When intermetallic Au$_2$CuSn$_3$ (space group C2/m, No. 12) is calculated with PET-MAD-S 1.6 (machine-learned potential), the volume is 21.5 Å³/atom.